First-principles data

PtRh5 [Cmmm] by DFT-HSE06 -> lowest optical phonon frequency at Γ (imaginary shown as negative) 134.5 1/cm